Calculated properties

Stillinger-Weber (force field) gives ordered Cd$_{0.75}$Zn$_{0.25}$Se$_{0.25}$Te$_{0.75}$ (Pmm2) (remark: without LO-TO splitting) an ω$_{max}$(Γ) of 261 1/cm.
PBEsol predicts that Sr$_{3}$PCl$_{3}$ (Pm-3m) has a hole effective mass m$_{h}$* harmonically averaged over directions of 0.388 mₑ, a G$_{Hill}$ of 23.55 GPa, a Young's modulus (Voigt–Reuss–Hill average) of 58.33 GPa, a C11 of 91.04 GPa and a C12 of 10.30 GPa.
MS-PBEl predicts that GeSn2 (P3m1) (+1.5% uniaxial strain along [0001]) has a computed energy gap of 0.00 eV.
AM05 gives Ca$_{3}$Sn$_{2}$GeTe$_{6}$ (P1) (remark: doubtful) a hole effective mass m$_{h}$* harmonically averaged over directions of 0.088 mₑ.
PBEsol predicts that Al4P3Sb (Amm2) (-1.2% uniaxial strain along [100]) (remark: doubtful: the gap is so narrow that the bands may be crossed or inverted) has a computed lowest direct band-gap energy E$_{dir}$ of 0.292 eV.
LDA predicts that SbAsO$_{4}$ (I4$_{1}$/a) has a hole effective mass m$_{h}$* harmonically averaged over directions of 0.953 mₑ.
DD-RSH-CAM gives orthorhombic-I ZrO$_{2}$ (Pbca) a computed energy gap of 6.47 eV. Measurements on ZrO2 (phase not stated) find a band gap of 5.8 eV (gate oxide).
PBE0@PBE gives rhombohedral KNbO$_{3}$ (R3m) a computed lowest direct band-gap energy E$_{dir}$ of 5.671 eV.
optB88-vdW gives Ba$_{2}$Mg$_{2}$O$_{2}$SeTe (P3m1) a computed energy gap of 2.12 eV.
PBEsol on HSE06 bands with spin–orbit coupling predicts that Li$_{3}$As (Pm-3n) has a directionally averaged electron mobility at 300 K of 134.2 cm2/V·s and a hole mobility μ$_{h}$ at 300 K (averaged over directions) of 109.9 cm2/V·s.
PET-MAD-S 1.6 (machine-learned potential) predicts that CdAsP (C2) has a formation enthalpy of -0.14 eV per atom.
HSEsol predicts that BaAg2GaSn (Imm2) has a computed energy gap of 0.00 eV.